First-principles data

1. FrAsS3 (space group Immm): HSE06 calculated direct band gap 2.47 eV, calculated Eg^SOC 2.46 eV, calculated minimum direct band gap with spin-orbit coupling 2.46 eV
2. LaRuGa4 (space group Pmma, no. 51): r²SCAN density of states at the Fermi energy 0.38 per eV per atom